Calculations on the reaction Cl* + MoO2Cl2 → MoO2Cl3* (bound by one of its O in the place of that Cl) on Si(100)-(2×1), with one Cl on each dimer atom (1.18 nm² cell) with rev-vdW-DF2//r2SCAN+rVV10 (remark: not checked against measurements) yield a reaction energy from the separated reactants to the adsorbed products of -0.28 eV.
Calculations on one Ag atom on free-standing graphene with a divacancy rebuilt as three pentagons and three heptagons with r2SCAN+rVV10 (remark: not checked against measurements) yield a through-plane migration barrier across the sheet from the landing site of 5.89 eV.
With transition-state theory on optB88-vdW//r2SCAN+rVV10, we obtain for the reaction O-H* + RuCpEt(CO)2 → O-Ru(C5H5)(CO)2* + C2H6 (RuCpEt(CO)2 = dicarbonyl(cyclopentadienyl)(ethyl)ruthenium) at a full inhibitor layer of acetic acid (bound by AcOH + OH* → C2H3O2* + H2O; 0.7 per nm²) on methyl-terminated amorphous SiO2 with residual OH (2.8 Si-CH3 and 1.4 OH per nm²), a model of SiOCH (supercell area 1.45 nm², p_gas = 10 Pa) (remark: not checked against measurements; one patch of a glass that a learned potential made; the slab may have a lower form; with estimated vibrations) a log10(k/s⁻¹) from the adsorbed state at 250 °C of -7.5.
Calculations on S substituting for Co at the coincidence interface of Si-terminated CoSi2(111) with two sheets of graphene (one solute atom per 1.10 nm², matched at 3:7 surface cells, rotated by 10.9°, graphene strained by 0.1% and 0.1%) with rev-vdW-DF2 (remark: the same calculation in r2SCAN missed its lab check; an idealized interface, with no sites tried inside the graphene) yield a Rice-Wang ΔW_sep per solute, solute retained on the cleaved CoSi2 surface (< 0 embrittling) of -0.38 eV.